Calculated properties

CoNi5 (space group Cmmm); SevenNet-l3i5 (machine-learned potential); lowest zone-centre optic mode frequency (negative when imaginary) 181.7 cm^-1
LaCu2Ga (space group R-3m); PET-OMat-S (machine-learned potential); lowest zone-centre optic mode frequency (negative when imaginary) 85.27 cm^-1
MgZn4Se4Te (space group Imm2); PET-MAD-S 1.6+D3(BJ) (machine-learned potential); lowest zone-centre optic mode frequency (negative when imaginary) 45.71 cm^-1
Sb4AlP5 (space group I-4m2); PET-OMat-S (machine-learned potential); lowest zone-centre optic mode frequency (negative when imaginary) -61.12 cm^-1
Ba2MgSO6 (space group Fm-3m), on the lattice of Sr2MgSO6; GGA-PBEsol; lowest zone-centre optic mode frequency (negative when imaginary) 167.9 cm^-1; average ε∞ 4.218; polarization-averaged long-wavelength refractive index 2.054; refractive index difference ne − no 0.000
Sc2AuGa3 (space group P3m1); PET-MAD-S 1.6 (machine-learned potential); lowest zone-centre optic mode frequency (negative when imaginary) 96.24 cm^-1
Ti2V3Cu (space group R-3m); SevenNet-0 (machine-learned potential); lowest zone-centre optic mode frequency (negative when imaginary) 104.8 cm^-1
Cr6FeNi5 (space group Immm); PET-OMat-S (machine-learned potential); lowest zone-centre optic mode frequency (negative when imaginary) -58.40 cm^-1
C15 HfW2 (space group Fd-3m); rVV10+SOC; lowest zone-centre optic mode frequency (negative when imaginary) 128.8 cm^-1
LaAuAl (space group C2/m); MACE-MPA-0 (machine-learned potential); lowest zone-centre optic mode frequency (negative when imaginary) 44.71 cm^-1
SrEu4Mg (space group P4/mmm); MACE-MPA-0 (machine-learned potential); lowest zone-centre optic mode frequency (negative when imaginary) 35.69 cm^-1
Na2MnI6 (space group Fm-3m); SevenNet-l3i5 (machine-learned potential); lowest zone-centre optic mode frequency (negative when imaginary) -76.91 cm^-1
C38H40Cl6N6O2S2 (space group P-1), at 2 GPa; HSE06+D3(BJ) (remark: doubtful: the cell isn't fully relaxed); lowest zone-centre optic mode frequency (negative when imaginary) 33.96 cm^-1
AgMgPS2O2 (space group C2); MACE-MPA-0 (machine-learned potential); lowest zone-centre optic mode frequency (negative when imaginary) 52.38 cm^-1
La2SnCl2 (space group R-3m); PET-OMat-S+D3(BJ) (machine-learned potential); lowest zone-centre optic mode frequency (negative when imaginary) 72.55 cm^-1
GeBi2Sb2Te7 (space group P-3m1); LDA; lowest zone-centre optic mode frequency (negative when imaginary) 18.75 cm^-1